Computed values

NaLi<sub>3</sub>B<sub>2</sub>F<sub>10</sub> in C2/m, No. 12, -0.5% equibiaxial strain in (001) | r2SCAN meta-GGA | energy relative to the unstrained cell: 0.147 meV/atom | mean in-plane stress, positive in tension: -0.452 GPa
Sr2PtZn in R3m | DFT-LDA | density of states within about 0.2 eV of the Fermi level: 0.615 states/eV per atom | mean Fermi velocity: 4.463 10⁵ m/s
Li in Im-3m, No. 229, ε_[001] = -2.4%, uniaxial | OFR2 | calculated band gap: 0.0 eV; vs lab value: unstrained Li (bcc, Im-3m): band gap 0 eV (a metal, no gap)
YScGe2O7 in C2, -0.8% biaxial strain in the (001) plane | DD-RSH-CAM | calculated band gap: 7.9 eV
Cs<sub>2</sub>MoOCl<sub>5</sub> in I4mm, No. 107 | HSE06 hybrid DFT | net moment: 0.1 μB/atom
Rb<sub>2</sub>Zn<sub>2</sub>PAs in P-6m2, No. 187 | r2SCAN meta-GGA | mean electron mass: 0.12 m_e
TiMo5Al2C4 in P3m1 | mBEEF | density of states within about 0.4 eV of the Fermi level: 0.636 states/eV per atom
Cs<sub>2</sub>BiOF<sub>5</sub> in I4mm, No. 107 | r2SCAN meta-GGA (remark: doubtful: two programs disagree under PBEsol) | lattice constant a: 6.504 Å | lattice constant c: 9.610 Å
Y<sub>10</sub>PN in P2/m, No. 10, +3% equibiaxial strain in (001) | optB88-vdW | calculated band gap: 0.0 eV
Ag2TlInI4 in P2/m | MACE-MPA-0 (machine-learned potential) (remark: without LO-TO splitting) | top optical phonon: 91 cm-1
Sn<sub>4</sub>Ge<sub>7</sub>C in P3m1, No. 156 | DFT (PBEsol) | volume: 25 Å³/atom
CsKWO<sub>2</sub>F<sub>4</sub> in Cm, No. 8, -1.5% equibiaxial strain in (001) | r2SCAN+D3(BJ)-ATM | mean electronic relative permittivity: 2.483 | long-wavelength refractive index (mean over directions): 1.576